Calculated properties

crystal, case, functional, remark, initial-state Zn 1s binding-energy shift (relative to its element's mean in the defect-free film) [eV]
low-density amorphous InGaZnO4 (4.75 g/cm³), "Zn atom (neighbours O at 1.87, 1.94, 2.00 and 2.11 Å; nearest metal Ga at 2.88 Å), melt-quench model no. 3, without defects", r²SCAN, not checked against measurements; a learned potential made the glass, 0.01